Simulation summary

GeNbS4 (P-3m1, No. 164), element: Cu by DFT-r2SCAN => mean binding energy of copper atoms occupying interstitial voids 0.09 eV per atom, volumetric swelling on copper uptake 7.1 %, copper atoms accommodated per host formula unit 1